Glide by [001] on the (110) slip plane of nickel monoaluminide (Pm-3m) (under 2% compressive biaxial strain in the plane) was studied in r2SCAN meta-GGA (remark: not checked against measurements), where its γus (normal and lateral relaxation) equals 816 mJ/m² and its normalized displacement at the GSFE curve maximum, with sideways relaxation also allowed equals 0.7.
Within HSE06 on r²SCAN geometries, slip by 1/6[11-2] on (111) in InAs (F-43m) (in the glide set, with 10×10²⁰ free electrons per cm³) (remark: not checked against measurements; the cell has little or no gap) is found to have an unstable stacking-fault energy, relaxed only along the normal of 1034 mJ/m² and a GSFE at full slip (normal relaxation only) of 37.9 mJ/m².
Within LDA on r²SCAN geometries, slip by 1/2[1-10] on the (111) plane in carbon (Fd-3m) (in the glide set) (remark: not checked against measurements) is found to have a γus (normal and lateral relaxation) of 5781 mJ/m².
Within HSE06 on r²SCAN geometries, slip by 1/3[2-1-10] on (0001) in SiC (P63mc) (4H polytype, in the shuffle set, under 3% tensile strain along the plane's normal, counting the work against that constant stress) (remark: not checked against measurements) is found to have an unstable stacking-fault energy, relaxed only along the normal of 4170 mJ/m².
Slip by 1/6[11-2] on the (111) plane in indium antimonide (F-43m) (in the glide set, under 3% tensile strain along the plane's normal, counting the work against that constant stress) was studied in r2SCAN meta-GGA (remark: not checked against measurements), where its unstable stacking-fault energy, relaxed only along the normal equals 819 mJ/m², its u_max/u_slip on the γ-line, with relaxation only perpendicular to the slip plane equals 0.5, its maximum restoring stress, relaxation along the plane normal only equals 10.25 GPa and its GSFE at full slip (normal relaxation only) equals 31.1 mJ/m².
Slip by 1/3[-1-123] on the (11-22) plane in zirconium (P6_3/mmc) was studied in PBEsol on r²SCAN geometries (remark: not checked against measurements), where its unstable stacking-fault energy, relaxed only along the normal equals 1020 mJ/m².
Within r2SCAN meta-GGA, slip by 1/3[-12-10] on the (10-10) plane in gallium nitride (P6_3mc) (between atomic planes 1.84 Å apart, with 2×10²⁰ free electrons per cm³) (remark: not checked against measurements) is found to have an unstable stacking-fault energy, relaxed only along the normal of 2519 mJ/m², a u_max/u_slip on the γ-line, with relaxation only perpendicular to the slip plane of 0.5 and a maximum restoring stress, relaxation along the plane normal only of 25.97 GPa.
Within LDA on r²SCAN geometries, slip by [001] on (010) in NiSi (Pnma) (between atomic planes 1.67 Å apart, axes b < a < c) (remark: not checked against measurements) is found to have an unstable stacking-fault energy, relaxed only along the normal of 2017 mJ/m².
Slip by 1/2[1-10] on the (111) plane in boron nitride (F-43m) (in the shuffle set, with 2×10²⁰ free holes per cm³) was studied in r2SCAN meta-GGA (remark: not checked against measurements), where its γus (normal and lateral relaxation) equals 6972 mJ/m² and its normalized displacement at the GSFE curve maximum, with sideways relaxation also allowed equals 0.5.
Within LDA on r²SCAN geometries, slip by 1/6[11-2] on (111) in InP (F-43m) (in the glide set, under 2% tensile biaxial strain in the plane) (remark: not checked against measurements) is found to have an unstable stacking-fault energy, relaxed only along the normal of 1085 mJ/m² and a GSFE at full slip (normal relaxation only) of 29.8 mJ/m².
Slip by 1/6[11-2] on (111) in BeTe (F-43m) (in the glide set) was studied in PBEsol on r²SCAN geometries (remark: not checked against measurements), where its unstable stacking-fault energy, relaxed only along the normal equals 920 mJ/m² and its GSFE at full slip (normal relaxation only) equals 16.2 mJ/m².
Slip by 1/2[1-10] on the (111) plane in aluminum arsenide (F-43m) (in the shuffle set, with 2×10²⁰ free electrons per cm³) was studied in HSE06 on r²SCAN geometries (remark: not checked against measurements), where its γus (normal and lateral relaxation) equals 1082 mJ/m².
Within PBEsol on r²SCAN geometries, slip by 1/2[1-10] on the (111) plane in scandium trialuminide (Pm-3m) (between atomic planes 2.43 Å apart, under 3% tensile strain along the plane's normal, counting the work against that constant stress) (remark: not checked against measurements) is found to have a γus (normal and lateral relaxation) of 554 mJ/m².
Within LDA on r²SCAN geometries, slip by 1/2[1-10] on (111) in PbSe (Fm-3m) (remark: not checked against measurements; the crystal is soft or unstable, so it depends on the cell's height) is found to have an unstable stacking-fault energy, relaxed only along the normal of 657 mJ/m².
Slip by 1/6[11-2] on the (111) plane in zinc selenide (F-43m) (in the glide set, under 2% tensile biaxial strain in the plane) was studied in HSE06 on r²SCAN geometries (remark: not checked against measurements), where its unstable stacking-fault energy, relaxed only along the normal equals 636 mJ/m² and its GSFE at full slip (normal relaxation only) equals 15.2 mJ/m².
Within RPBE on r²SCAN geometries, slip by 1/6[11-2] on the (111) plane in platinum (Fm-3m) (under 3% tensile strain along the plane's normal, counting the work against that constant stress) (remark: not checked against measurements; the energy rises all the way to the end) is found to have an unstable stacking-fault energy, relaxed only along the normal of 196 mJ/m².
Glide by [1-10] on the (112) slip plane of titanium trialuminide (I4/mmm) (between atomic planes 2.29 Å apart) was studied in PBEsol on r²SCAN geometries (remark: not checked against measurements), where its unstable stacking-fault energy, relaxed only along the normal equals 893 mJ/m².
Slip by 1/2[1-10] on the (111) plane in lead telluride (Fm-3m) was studied in PBEsol on r²SCAN geometries (remark: not checked against measurements; the crystal is soft or unstable, so it depends on the cell's height), where its unstable stacking-fault energy, relaxed only along the normal equals 555 mJ/m².
Within r2SCAN meta-GGA, slip by 1/3[-12-10] on the (10-10) plane in ruthenium (P6_3/mmc) (remark: not checked against measurements) is found to have a γus (normal and lateral relaxation) of 1177 mJ/m² and a normalized displacement at the GSFE curve maximum, with sideways relaxation also allowed of 0.64.
Within LDA on r²SCAN geometries, slip by 1/3[-12-10] on the (10-10) plane in germanium (P6_3/mmc) (between atomic planes 2.31 Å apart) (remark: not checked against measurements) is found to have an unstable stacking-fault energy, relaxed only along the normal of 1197 mJ/m².
Slip by 1/3[1-100] on (0001) in InN (P63mc) (in the glide set) was studied in HSE06 on r²SCAN geometries (remark: not checked against measurements; the cell has little or no gap), where its unstable stacking-fault energy, relaxed only along the normal equals 1462 mJ/m² and its GSFE at full slip (normal relaxation only) equals 103 mJ/m².
Within r2SCAN meta-GGA, glide by [010] on the (101) slip plane of platinum silicide (Pnma) (between atomic planes 1.53 Å apart, axes b < a < c) (remark: not checked against measurements) is found to have a γus (normal and lateral relaxation) of 586 mJ/m² and a normalized displacement at the GSFE curve maximum, with sideways relaxation also allowed of 0.68.
Slip by 1/2[11-1] on the (011) plane in indium (I4/mmm) was studied in PBEsol on r²SCAN geometries (remark: not checked against measurements), where its unstable stacking-fault energy, relaxed only along the normal equals 83.8 mJ/m².
Glide by [010] on the (101) slip plane of titanium monosilicide (Pnma) (between atomic planes 1.02 Å apart, axes b < c < a) was studied in r2SCAN meta-GGA (remark: not checked against measurements; this method probably overstates the magnetism), where its unstable stacking-fault energy, relaxed only along the normal equals 2874 mJ/m², its u_max/u_slip on the γ-line, with relaxation only perpendicular to the slip plane equals 0.5 and its maximum restoring stress, relaxation along the plane normal only equals 27.29 GPa.